Computed values

polar orthorhombic HfO2 (space group Pca21), nitrogen incorporated on the oxygen sublattice adjacent to nitrogen incorporated on the oxygen sublattice (N_O–N_O), charge -1, spin 1/2, on the O site with 3 Hf at a mean 2.10 Å and the O site with 4 Hf at a mean 2.18 Å, about C1 symmetry, nucleus: Hf with 2 N at 2.10 to 2.15 Å and 5 O at 2.12 to 2.21 Å, 2.1 Å from the atom with the most spin by PBEsol on HSE06 geometries (remark: this charge is never the stable one; the electron may be partly the host's own; the isotropic part lacks core polarization) → isotropic hyperfine coupling constant of ¹⁷⁷Hf -25.3 MHz, ¹⁷⁷Hf dipolar HFC A_dip (A∥ = A_iso + 2A_dip) -0.26 MHz